* Y5Si3 (P63/mcm), Nb substituting for Si, 1 in 12: r2SCAN-L density of electronic states g(E) within roughly 0.4 eV on either side of the Fermi level 0.682 states/eV per atom
* AgAu<sub>2</sub>Mn (I-4m2): DFT (r2SCAN) V/N 16.9 Å³ per atom
* LaO<sub>2</sub>Y (R-3m), (11-20) surface plane, 13.4 Å thin film: hybrid DFT (HSE06) calculated band gap 0.00 eV
* Ba<sub>2</sub>PPd<sub>6</sub>Sn (R-3m), neutral vacant barium site, vs. pure elements, 30 atoms/cell: r2SCAN+SOC (remark: doubtful: it includes the strain energy of another functional's geometry) E<sub>form</sub> 3.66 eV
* Nb₂WReSe₈ (No. 25), neutral missing Se atom (site 3 of 4), cell size N_atoms = 24: HSE12 net spin magnetic moment per cell 4 μ_B, largest atomic spin magnetic moment 0.654 μ_B
* Nb5Mo4Co (P4/mmm): DFT-PBEsol density of electronic states g(E) within roughly 0.2 eV on either side of the Fermi level 0.778 states/eV per atom, shear modulus (VRH average) 77.76 GPa, VRH Young's modulus 209.5 GPa, elastic stiffness coefficient c<sub>11</sub> 390.5 GPa, elastic stiffness coefficient c<sub>12</sub> 153.9 GPa, elastic stiffness coefficient c<sub>13</sub> 142.0 GPa
* MgCdO2 (I-42d), neutral Mg vacancy, 32-atom cell: DFT-PBEsol net spin magnetic moment per cell 2 μ_B, largest atomic spin magnetic moment 0.389 μ_B
* AlMoTi<sub>2</sub> (P4/mmm), (110) surface plane, 13.7 Å thin film: HSEsol+SOC calculated band gap 0.00 eV
* AsHf<sub>2</sub>P<sub>7</sub>Zr<sub>6</sub> (Fmm2), pair in the close arrangement: r2SCAN+rVV10 density of electronic states g(E) within roughly 0.4 eV on either side of the Fermi level 0.427 states/eV per atom
* CrMn<sub>3</sub>Mo<sub>2</sub> (R-3m), vanadium dopant on a chromium site, 1 out of 4: optPBE-vdW (remark: doubtful: it includes the strain energy of another functional's geometry) substitutional energy -0.19 eV
* BaCuPS<sub>4</sub> (I-4), cobalt dopant on a copper site, 1 out of 4: DFT (r2SCAN) (remark: doubtful: the run may have ended in a false, metastable or unconverged electronic or spin state) calculated largest gap near E<sub>F</sub> 0.791 eV, calculated energy separation between the highest filled and lowest empty states 0.000 eV
* Cs2VF4 (I4/mmm), Cl substituting for F (next to 1 V), 1 in 20: DFT (r2SCAN) (remark: not the ground state) substitutional energy 2.13 eV
* Sr4Pd6Cu2SnSb7 (P1), close pair: hybrid DFT (HSE06) density of electronic states g(E) within roughly 0.4 eV on either side of the Fermi level 0.344 states/eV per atom
* SrTe2 (I4/mcm), (100) surface, 13.8 Å film: WC (remark: doubtful: it includes the strain energy of another functional's geometry) surface energy per unit area 0.46 J/m²
* L12 Pt3Ag (Pm-3m), Si substituting for Ag, 1 in 8: hybrid DFT (HSE06) density of electronic states g(E) within roughly 0.4 eV on either side of the Fermi level 0.633 states/eV per atom
* GeS (R3m), (11-20) surface, 7.5 Å film: DFT-PBEsol surface energy per unit area 0.28 J/m²
* Bi<sub>4</sub>Ni (P4/nbm), (101) surface plane, 9.0 Å thin film: DFT-PBEsol surface energy per unit area 0.43 J/m²
* As<sub>2</sub>Co<sub>2</sub>FeTa (Pmc2<sub>1</sub>): rMS-RPBEl net magnetization 0.66 Bohr magnetons per atom
* K2TaNbO6 (Imm2), neutral O vacancy (site 1 of 3), 30-atom cell: DFT (r2SCAN) mean radial displacement of the defect's first coordination shell (positive outward) 0.178 Å, maximum displacement of a host atom from its unrelaxed position 0.255 Å
* AgIn (P6/mmm), (10-10) surface plane, 13.1 Å thin film: DFT (r2SCAN) average nearest-neighbor distance ⟨d<sub>NN</sub>⟩ 2.865 Å, extent of the slab's atomic coordinates along the surface normal 10.99 Å, shortest interatomic distance 2.832 Å
* MoCoNi2 (I4/mmm), neutral Co vacancy, 36-atom cell, from the pure elements: MACE-MPA-0 (machine-learned potential) E<sub>form</sub> 1.25 eV
* SiTa<sub>2</sub> (I4/mcm): DFT (r2SCAN) density of electronic states g(E) within roughly 0.4 eV on either side of the Fermi level 0.538 states/eV per atom
* Cu<sub>2</sub>I<sub>3</sub>Rb (Pnma), (001) surface plane, 16.6 Å thin film: hybrid DFT (HSE06) surface energy per unit area 0.08 J/m²
* ScHf4Zn5 (P4/mmm): r2SCAN+SOC (remark: doubtful: it includes the strain energy of another functional's geometry) heat of formation -0.27 eV per atom
* LuPtSn (P-62m): PET-OMat-S (machine-learned potential) heat of formation -1.08 eV per atom
* Pd2AuZn6 (P-62m), (10-10) surface, 6.4 Å film: DFT (r2SCAN) work function Φ 4.59 eV
* Ge<sub>4</sub>Rh<sub>6</sub>Zr (P-6m2): HSE12s density of electronic states g(E) within roughly 0.4 eV on either side of the Fermi level 0.327 states/eV per atom
* VMo2TaS8 (Pmm2), Nb substituting for Mo (site 2 of 2), 1 in 4: hybrid DFT (HSE06) density of electronic states g(E) within roughly 0.4 eV on either side of the Fermi level 0.321 states/eV per atom
* S<sub>4</sub>Ti<sub>5</sub> (I4/m), chlorine dopant on a sulfur site, 1 out of 12: DFT (r2SCAN) density of electronic states g(E) within roughly 0.4 eV on either side of the Fermi level 0.689 states/eV per atom
* Cu<sub>2</sub>LaO<sub>4</sub>Y (P-3m1): MACE-MPA-0 (machine-learned potential) (remark: without LO-TO splitting) top zone-centre optical mode 708 cm-1
* In<sub>7</sub>Pd<sub>3</sub> (Im-3m), gallium dopant on a palladium site, 1 out of 12: hybrid DFT (HSE06) density of electronic states g(E) within roughly 0.4 eV on either side of the Fermi level 0.191 states/eV per atom
* TaMoS2Se2 (Pmc21): optB88-vdW (remark: doubtful: it includes the strain energy of another functional's geometry) heat of formation -0.95 eV per atom